Compound  Space group  Case  Functional  Remark  Result
Ca2AuAl7  P-4m2, No. 115  -  DFT-PBEsol  -  ρ(300 K) 15 μΩ·cm
In7PAs6  R3m, No. 160  -  PET-OMat-S (machine-learned potential)  without LO-TO splitting  top zone-centre optical mode 294 cm-1
Ru3PdAl4  Pmmm  -  r²SCAN+SOC  -  formation energy per atom -0.8 eV per atom
Ba2ErBiO6  Fm-3m, No. 225  on the lattice of Ba2ErSbO6  LDA+U  -  largest atomic spin magnetic moment 2.931 Bohr magnetons
KNaCa2F2Br4  Amm2, No. 38  -  DFT (LDA)  -  effective mass of electrons 0.37 mₑ
BaSr2Bi2  P-3m1  -  DFT-PBEsol  doubtful  effective mass of electrons 0.41 mₑ
MgCd2AsClI2  Pm, No. 6  -  DFT-r2SCAN  -  unit-cell parameter a 7.414 Å; cell length b 4.411 Å; c-axis lattice parameter 7.451 Å; theoretical density 4.180 g cm⁻³; mean distance to the closest neighbouring atom 2.622 Å; interaxial angle β in the conventional cell 91.44 deg
ordered Cd0.2Hg0.8Se  Imm2, No. 44  -  DFT-PBEsol  -  lowest zone-center optical phonon frequency (negative if imaginary) 19.11 cm-1
BaGa2S2Se2  Cccm, No. 66  -  PET-OMAD-S (machine-learned potential)  -  Hill-averaged shear modulus GH 17.44 GPa; isotropic Young's modulus in the Voigt–Reuss–Hill (VRH) scheme 43.96 GPa; Poisson's ratio (Hill) 0.261; longitudinal wave velocity of the polycrystalline aggregate 3.491 km/s; S-wave velocity of the polycrystalline material 1.987 km/s; θD^el 219.7 K
Li2Sr2BrCl5  P1  on the lattice of Li2Ca2BrCl5  DFT-HSE06  -  mean distance to the closest neighbouring atom 2.543 Å; mean bond length between the Sr site and its 6 nearest neighbours 2.899 Å
Sb2S2Te  R-3m, No. 166  -0.75% biaxial strain in the (0001) plane  PET-OMAD-S+D3(BJ) (machine-learned potential)  -  average volume per atom 24 Å3/atom
BaAuZn2Ga  Imm2, No. 44  at 2 GPa  MACE-MPA-0 (machine-learned potential)  -  average volume per atom 22 Å3/atom